Simulation summary

According to HSE06, cubic ordered MgTe0.75Se0.25 (space group Pm-3m, No. 221) has a calculated band-gap energy of 1.04 eV.
At the mTASK level, trigonal Li3CeBi2 (space group P-3m1, No. 164) shows a calculated band-gap energy of 0.00 eV.